Calculated properties

Compound & System & Theory & Remark & Surface binding energy of the solute relative to an interstitial site in bulk Ru, negative for binding, at the most stable site on either fracture surface [eV] \\
\hline
H at the Σ13 (31-40)[0001] symmetric tilt grain boundary in hcp Ru & one solute atom per 0.83 nm² & r²SCAN & not checked against measurements; the host has moments that may be an artifact & -0.96 \\